First-principles data

Task: estimate the r2SCAN result for the (110) surface of TiSb2 (I4/mcm) (ending in half a plane of Sb over Sb).
Answer: work function φ 4.97 eV

Q: What does r²SCAN+rVV10 with HSE06 band edges give for a hydrogen interstitial defect in MgHg2S3 (Cmc21) (in the growth that favours it most)?
A: The midgap formation energy is 0.75 eV.